First-principles data

According to r2SCAN+rVV10, the reaction Si-O + NH3 → Si-NH2 + H-O of one molecule with one Si-O bond in amorphous TiSi2O6 (at one 1.66 Å bond picked for a low transition state, with the attacked Si bonded to 4 O, and the leaving O to 1 Si and 1 Ti at an angle of 142° to the bond, in the product) (remark: a learned potential made the glass; other bonds change too) has a partial charge of the attacked silicon from Bader analysis of 3.22 e, a net Bader charge on the departing O of -1.21 e, an atoms-in-molecules (AIM) net charge of the molecule's nitrogen of -1.59 e and a Bader charge q(H) of the transferred atom of 0.67 e.
At the HSE06 (relaxed in HSE06) level, interstitial H in amorphous InGaZnO₄ (cooling rate of 270 × 10¹² K/s) (sample #8 (168 atoms), Fermi level at the CBM, relative to ½H₂) (remark: a learned potential made the glass; the activation energy is too high, to judge by measurements) shows a formation energy of the most stable site plus percolation barrier for migration, charge +1 of 0.11 eV.
According to PBEsol on HSE06 geometries, a pair made of iron substituting for gallium and magnesium substituting for gallium in monoclinic Ga₂O₃ (charge +1, spin 3/2, on the Ga site with 6 O at a mean 2.00 Å and the Ga site with 6 O at a mean 2.00 Å, about C1 symmetry, nucleus: Fe with 6 O at 1.75 to 1.98 Å, part of the defect and with the most spin) (remark: transition-metal guests' couplings missed their lab check; the ground state is unsure; the orbital term is left out, and may be large) has an isotropic component of the ⁵⁷Fe A tensor of -13.3 MHz and an iron-57 axial hyperfine constant (A∥ − A_iso)/2 of 0.36 MHz.
At the r2SCAN+rVV10 level, the band of the bend of OH bonded to Si (the highest in wavenumber of 3 such; one mode per cell) on amorphous SiO₂ surface model (OH coverage = 4.1 nm⁻²) (1.5 nm² surface cell) (remark: not checked against measurements; one small patch, and a learned potential made the glass) shows an infrared intensity per cell for polarization perpendicular to the surface of 30 km/mol.
According to RPBE//rev-vdW-DF2, MoCl₄ adsorbed on the Si-terminated (110) face of Mo₃Si after preadsorption of 7.4 CH₃ species per nm² (supercell area of 1.35 nm²) (remark: the same calculation in rev-vdW-DF2 missed its lab check on clean surfaces; it may split as it lands; the layer has a lower arrangement that the search missed; it binds differently on the clean surface) has a ΔΔE_ads vs. clean surface (positive = weaker binding) of 1.66 eV.
At the TASK level, interstitial C near the interface of nitrided SiO2 on the polar faces of 4H-SiC (0.6 Å into the amorphous SiO2 from interface 2, the C face, (000-1), of 4H-SiC against nitrided SiO2, bonded to 1 C + 1 O at charge +2, bonded to 1 C + 1 O + 1 Si at charge -2) (remark: one site in one model; a metastable level in HSE06; includes a wider rearrangement of the stack; the same calculation in HSE06 missed its lab check) shows an E_t − E_v (+2/+1), 4H-SiC of 0.28 eV.
According to r2SCAN+rVV10 on r2SCAN geometries, one impact of a neutral 50 eV Ar atom on fluorinated monoclinic HfO2(-111), with 18.3 F per nm², after 4.6 exchanges per nm² of O for 2 F (incident along the normal, on a line that passes 0.85 Å from F 2.1 Å below the top and 1.61 Å from Hf 2.9 Å below the top, slab at 0 K) (remark: not checked against measurements; one trajectory, not a mean; too near zero to tell its sign) has an E_final − E_initial (relaxed slab + outgoing species at rest vs. untouched slab + free projectile) of 0.57 eV.
According to rev-vdW-DF2//r2SCAN+rVV10, a neutral Te atom on Si's site in H-terminated Si(001)-(2×1) under −3.0% biaxial strain (2.22 nm² supercell) (remark: r2SCAN+rVV10 missed its lab check) has a segregation energy from layer 9 to the surface layer, negative if favorable of -0.75 eV, a second-layer (first subsurface layer) segregation energy, referenced to the ninth layer, negative if favourable of -0.24 eV, an E_seg, 9th → 3rd layer, between dimer rows (negative if favorable) of 0.11 eV, an energy of the atom in the fourth layer between the dimer rows relative to the ninth layer of -0.03 eV, a segregation energy from layer 9 to layer 4 (beneath a dimer row), negative if favorable of 0.21 eV and an E_seg(9→6), negative = favourable of 0.02 eV.
According to transition-state theory with Eckart tunneling on ωB97M-V//ωB97X-D3(BJ), the gas-phase silylation Ni(dmap)2 + Si2H6 → Ni(SiH3)(dmap) + SiH3OCH(CH2N(CH3)2)(CH3) (dmap: 1-dimethylamino-2-propoxide) (remark: not checked against measurements; part of the path wasn't followed, so the barrier may be higher; needs a change of spin, so may be far slower; another path, which needs no crossing of spins, may set the rate) has a log10 of the high-pressure-limit rate constant (cm³ molecule⁻¹ s⁻¹) for the triplet pathway at 100 °C of -18.2, a log10 of the high-pressure-limit rate constant (cm³ molecule⁻¹ s⁻¹) for the triplet pathway at 200 °C of -17.5, a log10 of the high-pressure-limit rate constant (cm³ molecule⁻¹ s⁻¹) for the triplet pathway at 300 °C of -17.0 and a log10 of the high-pressure-limit rate constant (cm³ molecule⁻¹ s⁻¹) for the triplet pathway at 400 °C of -16.6.
According to r2SCAN with HSE06 band edges, zirconium substituting for aluminum in ordered Ga₀.₇₅Al₀.₂₅P (P4̄3m, cubic) (ordered alloy, at the chemical-potential limit that minimizes the defect formation energy, μ_Zr = -2.99 eV and μ_Al = -1.35 eV referenced to the elements) (remark: the defect may not keep this charge in a larger cell; not checked against measurements) has a formation energy (charge -2, Fermi level at VBM) of 7.79 eV.
At the DFT-r2SCAN level, C on N's site next to interstitial H in beta-Si3N4 (P63/m) (on the N site with 3 Si neighbours at a mean 1.74 Å, net spin 1 μB at charge -1 and 0 μB at charge -2, in a metastable form at charge -2) (remark: one charge is never the lowest (negative U); the pair isn't bound at some charges; such values missed their lab check) shows a Franck–Condon energy E_FC in final charge state -1, from the ground-state geometry of initial charge state -2 of 1.89 eV, a mean number of phonons emitted (Huang–Rhys factor) on relaxing in charge state -1 from the charge -2 geometry of 40, an energy of the effective phonon mode at charge -1, 1D configuration coordinate for the -1/-2 transition of 44 meV, an energy of the effective phonon mode at charge -2, 1D configuration coordinate for the -1/-2 transition of 51 meV and a PL FWHM (0 K, hole capture, initial charge -2) of 0.78 eV.
At the RPBE//rev-vdW-DF2 level, the reaction Ti(C6H6)2* → Ti(cyclo[CCHCHCHCHCH])(C6H6)* + H* on Si-terminated C54-TiSi2(111) precovered with 5.5 I per nm² (1.82 nm² cell) (remark: the barrier may be too low, as DFT didn't follow the whole path; it binds differently on the clean surface) shows a change in apparent activation energy relative to the clean surface, both measured from the gas phase of 0.95 eV.
At the r2SCAN with half a core hole level, an O atom (neighbours Zn at 1.94 Å (which has 4 O), Zn at 2.06 Å (4 O), In at 2.15 Å (5 O), In at 2.21 Å (5 O)) in non-crystalline In–Ga–Zn oxide with [In]:[Ga]:[Zn] = 4:2:3 (quenched structure 5, no defects, broadening of 1 eV, energy axis shifted so the ZnO peak matches experiment) (remark: such values missed their lab check; a learned potential made the glass) shows an O K-edge absorption threshold (taken at a cross-section of 0.25 Mb) of 531.29 eV, an O K-edge XAS intensity-weighted average energy (IWAE, 528–548 eV) of 538.73 eV, an O K-edge XAS peak position (1st of 4 peaks) of 533.5 eV, an energy of the 2nd of 4 peaks in the O K-edge XANES of 535.2 eV, an O K-edge absorption peak energy (3rd of 4 peaks) of 538.5 eV and a location of the 4th of 4 maxima in the O K-edge absorption cross-section of 546.1 eV.
According to r2SCAN+rVV10, Ru(EtCp)2 adsorbed on hydroxylated bixbyite In2O3(111), with 3.4 bridging OH per nm² (undissociated, 0.56 molecules/nm²) has a Bader charge on the adsorbate (net, positive for electron loss) of -0.01 e and a vacuum energy level shift on adsorption of -0.07 eV.
At the HSE06//r2SCAN+rVV10 level, the reaction 1/2 Cl2(g) → Cl(surface) on Si₀.₅Ge₀.₅(100) p(2×2) buckled-dimer surface with 1.6 Cl atoms nm⁻² adsorbed on the initially clean surface (1.23 nm² supercell) (remark: r2SCAN+rVV10 missed its lab check on metals; one random arrangement of the alloy) shows a coverage-averaged reaction energy, 0 → this coverage of -2.38 eV.
At the DD-r2SCAN + one-dimensional multiphonon theory with HSE06 coupling level, Fe on Zr's site in monoclinic ZrO2 (P21/c) (net spin 6 μB at charge +2 and 5 μB at charge +1) (remark: the host also self-traps holes; from an extrapolated curve; such values missed their lab check badly, and real capture can be far faster) shows a direct NMP hole capture cross section, 300 K, charge state +1 of 1.5e-17 cm².